[PET-MAD-S 1.6 (machine-learned potential)] Ru2 Ta1 Ti1 (Pmma, No. 51), +1.5% biaxial (010) strain at constant perpendicular cell length: strain energy Es = 8.307 meV/atom, average in-plane normal stress (+ tensile, − compressive) = 5.596 GPa
[GGA-PBEsol] WO3 (tungsten trioxide) (P-42_1m, No. 113), +3% [110]/[001] shear strain: strain energy Es = 2.424 meV/atom, shear stress τ = 1.843 GPa
[GGA-PBEsol] Au3InBi (P3m1), +2% biaxial strain in the (0001) plane (remark: doubtful): strain energy Es = 6.766 meV/atom
[SOGGA] Co2 Si3 W1 (P-4m2, No. 115), biaxial ε∥ = -0.8%, (001) plane: strain energy Es = 2.143 meV/atom, average in-plane normal stress (+ tensile, − compressive) = -3.208 GPa
[PET-OMat-S (machine-learned potential)] Ca2 O8 Si3 (C2/m, No. 12), +1% biaxial (001) strain at constant perpendicular cell length: strain energy Es = 2.074 meV/atom, average in-plane normal stress (+ tensile, − compressive) = 3.036 GPa
[PET-OMat-S+D3(BJ) (machine-learned potential)] O1 Si1 Sr3 (Imma, No. 74), biaxial ε∥ = -0.5%, (100) plane: strain energy Es = 0.410 meV/atom, average in-plane normal stress (+ tensile, − compressive) = -0.558 GPa
[rev-vdW-DF2] W2MoS2Se2Te2 (P3m1), +1.5% biaxial strain in the (0001) plane: strain energy Es = 6.118 meV/atom, average in-plane normal stress (+ tensile, − compressive) = 3.023 GPa
[GGA-PBEsol] GeSi2 (P-3m1), +1.2% biaxial strain in the (0001) plane: strain energy Es = 3.864 meV/atom, average in-plane normal stress (+ tensile, − compressive) = 2.434 GPa
[rev-vdW-DF2] I4 K1 Sb1 (C2/m, No. 12), biaxial ε∥ = +0.75%, (100) plane: strain energy Es = 0.292 meV/atom, average in-plane normal stress (+ tensile, − compressive) = 0.151 GPa
[r²SCAN] ZrIrGa5 (P4/mmm), -1% biaxial strain in the (001) plane (remark: doubtful): strain energy Es = 2.128 meV/atom
[GGA-PBEsol] Al5 As5 B2 P2 (R3m, No. 160), biaxial ε∥ = +1%, (0001) plane: strain energy Es = 2.043 meV/atom, average in-plane normal stress (+ tensile, − compressive) = 1.664 GPa
[rigid-ion Morse (force field)] Li2SiO3 (lithium metasilicate) (Cmc2_1, No. 36), ε_[010] = +2.4%, uniaxial: strain energy Es = 1.792 meV/atom, uniaxial stress (tension positive) = 2.393 GPa
[Stillinger-Weber (force field)] Hg1 S3 Te1 Zn3 (R3m, No. 160), biaxial ε∥ = -1.6%, (0001) plane: strain energy Es = 2.973 meV/atom, average in-plane normal stress (+ tensile, − compressive) = -0.955 GPa
[r²SCAN+D3(BJ)] In3GaTe2Se2 (R3m), +2.4% biaxial strain in the (0001) plane: strain energy Es = 7.993 meV/atom, average in-plane normal stress (+ tensile, − compressive) = 1.688 GPa
[PET-MAD-S 1.6 (machine-learned potential)] ordered In0.75Al0.25Sb (P2/m, No. 10), +2.4% [100]/[010] shear strain: strain energy Es = 1.238 meV/atom, shear stress τ = 0.629 GPa
[PET-OMat-S+D3(BJ) (machine-learned potential)] Ag3 P1 Se4 (Pmn2_1, No. 31), biaxial ε∥ = +1.5%, (001) plane: strain energy Es = 2.580 meV/atom, average in-plane normal stress (+ tensile, − compressive) = 1.163 GPa